Simulation summary

At the r²SCAN+rVV10 level, Rb3Ho2YS6 (C2/m) shows an effective mass of electrons of 0.54 mₑ.